DFT results

Calculations on the (100) face of tetragonal CaLa2Se4 (I-42d) with r2SCAN+rVV10 yield a γ_surf of 0.76 J/m^2.